Simulation summary

At the transition-state theory on r2SCAN+rVV10 level, the reaction GeCl4 → GeCl3* + Cl* on amorphous Al2O3 with 7.2 OH/nm² (at a gas pressure of 10 Pa, in a 1.11 nm² simulation cell) (remark: this method missed its lab check on sticking probabilities; a lower path may exist; includes a surface proton's move; one patch of a glass that a learned potential made; the saddle may be that of another motion; the slab has a lower form; with estimated vibrations) shows a log10 of the pre-exponential factor for the reaction from the adsorbed state in s⁻¹ at 250 °C of 12.5 and a log10 of the first-order rate constant for reaction of the adsorbed species, in s⁻¹, at 250 °C of 4.8. At the binary-encounter-Bethe (BEB) theory on Hartree-Fock orbitals with an ωB97M-V threshold level, gaseous As(SiH3) (name: (silyl)arsenic) (remark: not checked against measurements) shows a total electron ionization (EI) cross-section maximum of 8.89 Å² and an electron kinetic energy at the ionisation cross-section peak (E_peak) of 54 eV. According to CCSD(T)//ωB97X-D3(BJ), the gas-phase dissociative electron attachment e⁻ + Bi(vinyl) → Bi + C2H3⁻ (remark: not checked against measurements) has a minimum energy thermochemically required for the reaction at 0 K of 1.36 eV. According to HSE06 hybrid DFT, orthorhombic Pca2_1 HfO2 doped with Sn on 6.25% of the cation sites, with uncompensated vacancies on 1.56% of the O sites (zero stress, one Hf30Sn2O63 special quasirandom structure (SQS)) (remark: not checked against measurements) has a B_VRH of 192 GPa and a VRH shear modulus of 108 GPa. At the HSE06 hybrid DFT level, V_Ga in InGaZnO4 [P2/m, monoclinic] (cation-ordered structure, total magnetic moment 1 μB for q = 0 and 0 μB for q = -1) (remark: one charge is never the lowest (negative U); the same atoms are lower as another defect; such energies were too low in their lab check) shows a vertical optical transition energy for electron ionization at q = -1 of 2.52 eV and a photon energy of vertical emission on hole capture at charge -1, if radiative of 0.50 eV. According to rev-vdW-DF2, IrCl3(a) → IrCl2(a) + Cl(a) on the Ir(111) facet (remark: it probably has a faster way to split) has a stretched Ir-Cl bond length in the TS geometry (bond breaking) of 2.77 angstrom, a ν‡ (magnitude of the imaginary frequency, fixed slab) of 45 1/cm, a Q_ads^TS (Bader, net) of -0.51 e and a ZPVE correction to the forward barrier height of -0.02 eV. According to r2SCAN+rVV10, aluminum- and gallium-doped Pca2_1 ZrO2 with the two dopants on 3.12% and 3.12% of the cation sites respectively and 1.56% of the O sites vacant for charge compensation (zero pressure, single Zr30AlGaO63 SQS realization, uniform (no nucleation or domain walls) switching via Pbcm with through-plane O displacement past the cations) (remark: this method missed its lab check; real films switch at far lower fields) has an ideal coercive field from the steepest point of the switching energy profile, forward of 14.9 MV/cm and a backward-switching intrinsic Ec, from the steepest gradient of the energy–polarization path of 12.2 MV/cm. According to harmonic transition-state theory on RPBE//rev-vdW-DF2, cleavage of fluorine from surface-bound SiF2I, with SiFI and F both staying adsorbed, on Mo3Si(110) terminated by silicon has a decadic logarithm of the forward rate coefficient in s⁻¹ at 200 °C of 3.9, a decadic logarithm of the forward rate coefficient in s⁻¹ at 300 °C of 5.5, a decadic logarithm of the forward rate coefficient in s⁻¹ at 400 °C of 6.5 and a base-10 logarithm of the per-site reverse rate constant in s⁻¹ at 300 °C and unit coverages of 8.6. According to transition-state theory on r2SCAN-D4//PBE0-D3(BJ), the gas-phase reaction As(NMe2)3 + NH3 → As(NH2)(NMe2)2 + HNMe2 (remark: not checked against measurements; the barrier from the reactants' complex may be much higher) has a log10 of the effective first-order rate constant in s⁻¹ for 100 Pa of coreactant at 200 °C of -11.0, a log10 of the effective first-order rate constant in s⁻¹ for 100 Pa of coreactant at 300 °C of -8.7 and a log10 of the effective first-order rate constant in s⁻¹ for 100 Pa of coreactant at 400 °C of -7.0. At the ωB97M-V without VV10//ωB97X-D3(BJ) level, gaseous ZnCl(hmds) (name: (bis(trimethylsilyl)amido)chlorozinc) shows a total dipole moment of 2.19 D. At the HSE06 hybrid DFT level, the V_Ga–Ge_Ga center in monoclinic Ga2O3 (lowest-energy structure taken separately for each charge) (remark: the supercell may bias an open shell's anisotropy; not checked against measurements) shows a formation energy sensitivity to equibiaxial tensile strain in the (001) plane for the defect with charge 0, ∂E_form/∂ε of 243 meV/% and a strain coefficient of the formation energy for uniaxial stress along [100], tension positive, charge state q = 0 of 6 meV/%. At the RPBE ΔSCF on r2SCAN+rVV10 geometries level, a surface Ru atom (bonded to 6 Al and 4 Ru, and to Ga of the adsorbate; level with the adsorbate-free surface's top heavy atom) beside reacted GaCl3 (split into ClGa (on Ru) and 2 × Cl (on Al and Ru)) on clean (110) surface of RuAl (surface coverage 1.00 nm⁻²) (remark: its lab check passed, but had no case like this; its calibration, in a metal, may not carry over; other products may be lower) shows a Ru 3d5/2 core-level binding energy (CLBE, Fermi-level reference, aligned to one measured peak) of 278.70 eV. At the r2SCAN+rVV10 level, Sn-doped t-HfO2 (P42/nmc, 3.12% Sn on cation sites) (zero stress, one Hf31SnO64 special quasirandom structure (SQS)) (remark: this method missed its lab check) shows a total energy relative to the ferroelectric orthorhombic phase (Pca21) of 78.5 meV per formula unit. According to r2SCAN meta-GGA, sulfur at the coincidence interface joining Ru(0001) to β-Si3N4(0001) (solute on the most compressed Ru site, one per 1.58 nm², 25:3 cell match, 30° rotation, Si3N4 strain 2.6% and 2.6%) (remark: not checked against measurements; an idealized interface, with no sites tried inside the Si3N4) has a solute binding energy relative to a substitutional site in bulk Ru, negative if bound of -0.72 eV. At the ωB97X-D3(BJ) level, gaseous Rh(EtCp)(C2H4)2 (name: (ethylcyclopentadienyl)bis(ethylene)rhodium) shows a minimum center–ligand bond length r(Rh–C) of 2.103 angstrom, a longest Rh–C distance from the central atom to a ligand of 2.280 angstrom, a C2H4-Rh-C2H4 angle of 96 degrees and a C2H4-Rh-EtCp angle of 132 degrees. According to rev-vdW-DF2, the ScBr3 adsorbate on a Sc/Si-terminated ScSi(010) slab (bulk axes c < a < b) (remark: this method missed its lab check; the program warned about an electronic state) has a binding energy to the surface (negative if bound) of -4.05 eV and an E_form (ref. Sc(s), HBr(g), H2(g)) of -8.42 eV. At the ωB97M-V/SMD//B3LYP-D4 with no outer waters level, the [Ni(C6H5O3)(H2O)4]⁺ cation in water (octahedral, triplet, ligand bound by 1 carbonyl O and 1 phenolic O; ligand, in any protonation state: maltolate) shows a Wiberg bond order from Ni to the ligand's phenolic O of 0.23, a Wiberg bond order from Ni to the ligand's carbonyl O of 0.19 and a Wiberg bond index (WBI) of the Ni–water bond of 0.15. According to HSE06 hybrid DFT, an O vacancy with added Cl near the interface of orthorhombic Hf0.5Zr0.5O2(100) on amorphous SiO2 (0.7 Å from interface 1, on the orthorhombic Hf0.5Zr0.5O2 side) (remark: one site in one model; shallow levels aren't counted) has a lowest-energy charge state with the Fermi level at the valence-band maximum of orthorhombic Hf0.5Zr0.5O2 of 1 e and a stable charge state with the Fermi level at the CBM of orthorhombic Hf0.5Zr0.5O2 of -1 e. According to transition-state theory on rev-vdW-DF2//r2SCAN+rVV10, the reaction Ru(tmm)(CO)3 → Ru(tmm)(CO)2* + CO (Ru(tmm)(CO)3 = tricarbonyl(trimethylenemethane)ruthenium) at a full inhibitor layer of butyltrihydroxysilane (bound by Si(nBu)(OH)3 + NH2* → SiC4H11O3* + NH3; 3.4 per nm²) on amorphous Si3N4 with 4.3 NH2 and 4.3 NH per nm² (1.16 nm² cell, gas at 10 Pa) (remark: not checked against measurements; from a constrained structure, not a true saddle; its edge-sharing tetrahedra may be unusually reactive; one patch of a glass that a learned potential made; the final products' energy is unknown; the slab has a lower form; with estimated vibrations) has a common logarithm of the net per-site reaction rate in s⁻¹ at 150 °C, competition from other reactions ignored of -51.1, a common logarithm of the net per-site reaction rate in s⁻¹ at 250 °C, competition from other reactions ignored of -41.4 and a common logarithm of the net per-site reaction rate in s⁻¹ at 350 °C, competition from other reactions ignored of -34.8. According to ωB97M-V/SMD//B3LYP-D4, the first transition state in the aqueous cleavage of the Si-N bond of SiH(OH)2-NHSiH3 (a cluster model of silicon nitride) by HF with H3O⁺ (3 further explicit waters, etchant at 1 mol/L, its parts already together, associative path; at this point: Si-F forms and H transfer) has a bond order (Wiberg) of the Si–N linkage to the departing fragment of 0.49, a central Si atomic charge (IAO) of 1.63 e, an IAO charge on the leaving N of -0.95 e and a WBI of the forming Si–F bond of 0.16. At the harmonic transition-state theory on rev-vdW-DF2 level, the H2O* + Br* -> HBr* + OH* step on the Si-terminated tetragonal MoSi2(112) slab (remark: this method missed its lab check on barriers; a lower minimum lies just before the saddle) shows a log10 of the forward reaction rate per site in s⁻¹ at unit coverages and 200 °C of 10.2, a log10 of the forward reaction rate per site in s⁻¹ at unit coverages and 300 °C of 10.4 and a log10 of the forward reaction rate per site in s⁻¹ at unit coverages and 400 °C of 10.5. According to r2SCAN ΔSCF on r2SCAN+rVV10 geometries, a Hf atom (in C6H18HfN3; bonded to 3 N, and to 2 O of the surface) of the adsorbed product of the step O-H* + Hf(NMe2)4 → O-Hf(NMe2)3* + HNMe2 on amorphous HfO2 with 6.7 OH groups/nm² (surface coverage 0.84 nm⁻²) (remark: not checked against measurements; one small patch, and a learned potential made the glass; the product may have lower forms; less sure for a transition metal in a compound) has a Hf 4f7/2 core-level shift referenced to Hf bound to 4 N in gaseous TDMAH of -0.21 eV, an initial-state part of the Hf 4f7/2 shift (relative to Hf bonded to 4 N in gaseous Hf(NMe2)4) of 0.54 eV and a final-state (screening) part of the Hf 4f7/2 shift (relative to Hf bonded to 4 N in gaseous Hf(NMe2)4) of -0.75 eV. According to LAK on r2SCAN geometries, an H atom (of a hydroxyl; nearest O at 0.981 and 1.83 Å; its O has Zn at 2.07 Å (which has 4 O), In at 2.12 Å (5 O)) at interstitial H (charge +1; as a hydroxyl; nearest metals Zn at 2.4 Å, In at 2.7 Å, In at 2.7 Å, In at 2.7 Å and Ga at 3.4 Å) in amorphous InGaZnO_x (In/Ga/Zn molar ratio 3/1/2) (remark: such values missed their lab check, which had only other elements; a learned potential made the glass) has a NQCC C_Q for ²H of 0.243 MHz and an asymmetry parameter of the nuclear quadrupole interaction of 0.09. At the rev-vdW-DF2//r2SCAN+rVV10 level, dried amorphous SiO2 with strained, exposed Si sites, 1.4 free OH/nm² and adsorbed HfCl4 (coverage 0.69 per nm², reacted: split into HfCl3 (on O) and Cl (on Si), 1 Hf-Cl bond opened) (remark: the same calculation in r2SCAN+rVV10 missed its lab check; one small patch, and a learned potential made the glass; the surface is metastable, as it has a lower form; other products may be lower) shows a reactive adsorption energy from the gas (negative if exothermic) of -2.61 eV. At the HSE06 on r2SCAN geometries level, a Zn atom (bonded to 5 O; 3.65 Å from the defect) at an O vacancy (charge 0; the missing O was bonded to 2 In and 2 Zn; nearest metals Zn at 1.7 Å, In at 1.8 Å, In at 2.1 Å, Zn at 2.9 Å and Zn at 3.5 Å) in amorphous In-Zn-O with In:Zn = 1:2 (remark: such values missed their lab check; a learned potential made the glass; it may ionize in a larger cell) shows a zinc-67 quadrupolar coupling C_Q of -16.5 MHz. At the B2GP-PLYP-D3(BJ)//ωB97X-D3(BJ) level, the gas-phase dissociation AlMe2(PH3) → AlMe(PH3) + CH3 (remark: not checked against measurements) shows a dissociation energy at 0 K of 2.13 eV. According to ωB97M-V//ωB97X-D3(BJ), gaseous c-C5F8 (name: octafluorocyclopentene) has a vertical ionisation energy (VIE) of 11.45 eV, an adiabatic ionization energy (AIE) of 10.94 eV and an electron affinity (adiabatic) of 0.85 eV. According to r2SCAN-D4//ωB97X-D3(BJ), the gas-phase dissociative ionization e⁻ + Ti(NMe2)(OH)2 → Ti(OH)2 + NMe2⁺ + 2 e⁻ (remark: not checked against measurements; a ground state's spin is unsure; the ion is taken intact, though it has a lower isomer) has a minimum energy thermochemically required for the reaction at 0 K of 12.11 eV. According to r2SCAN meta-GGA, the asymmetric 40.5° grain boundary (5 -14 3)/(-5 -13 6) (Σ23) in bcc W (remark: not checked against measurements) has a grain boundary energy of 2.77 J m-2. At the rev-vdW-DF2//r2SCAN+rVV10 level, the reaction SiH2Cl2(g) → SiH2Cl* + Cl* (dissociative adsorption) at two neighbouring top atoms (bare C and bare C) on otherwise H-covered 4H-SiC(000-1) (0.98 nm² cell) (remark: r2SCAN+rVV10 missed its lab check on barriers; a barrierless path may exist; a spin crossing wasn't calculated; its electronic state is in doubt) shows an activation energy with respect to the adsorbed reactant of 0.11 eV, a saddle-point energy relative to the separated reactants of -0.25 eV, a reverse reaction barrier of 2.72 eV and an energetic span of the reaction path (largest rise from any state to a later one) of 0.11 eV. At the RPBE level, stage-1 LiC6 (remark: not checked against measurements) shows an areal ballistic conductance for transport normal to the (0001) plane of 0.260 ×10¹⁵ S/m², an areal ballistic conductance for transport normal to the (10-10) plane of 0.713 ×10¹⁵ S/m², an areal ballistic conductance for transport normal to the (11-20) plane of 0.703 ×10¹⁵ S/m², an areal ballistic conductance for transport normal to the (10-11) plane of 0.540 ×10¹⁵ S/m² and a mean ballistic G/A, averaged over all planes of 0.584 ×10¹⁵ S/m². According to r2SCAN on r2SCAN+rVV10 cells, hydrogenated amorphous silicon carbonitride (SiCN:H) with 39% H (remark: the glass is a bond-switching model) has a static dielectric constant of 4.92 and an electronic dielectric constant of 3.31.